Computed values

With DFT-r2SCAN, we obtain for an O atom (of a hydroxyl; neighbours Zn at 2.10 Å (which has 4 O), In at 2.21 Å (5 O), In at 2.28 Å (5 O); H at 1.007 Å; 1.01 Å from the defect) at interstitial H (charge +1; as a hydroxyl; nearest metals Ga at 2.5 Å, Zn at 2.6 Å, In at 2.7 Å, Zn at 2.8 Å and In at 3.0 Å) in amorphous oxide with a metal composition of In:Ga:Zn = 2:1:1 (remark: such values missed their lab check; a learned potential made the glass; includes a lasting rearrangement of the glass; the sign means little, as η is near 1) a ¹⁷O quadrupole coupling C_Q (eQV_zz/h) of 3.97 MHz and a ηQ of 0.80.